DFT results

CdHgZn2Te4 [No. 8]
functional: DFT-r2SCAN
volume per atom: 31.8 Å³/atom

SrClBr [No. 166]
functional: DFT (LDA)
volume per atom: 28.7 Å³/atom

Pd4Zn3Al [I4/mmm]
functional: HISS+SOC
volume per atom: 14.1 Å³/atom

Ir3In2Al [P4/mmm]
functional: DFT-HSE06
volume per atom: 15.5 Å³/atom